Simulation summary

r2SCAN run on LuZrGa4 in I-4m2, (001) surface (remark: on the Lu side of (001), next to Lu, at a higher saddle than the lowest, with the bond at 1.23 Å) finished: ETS(N2 dissociation, r²SCAN) = 0.01 eV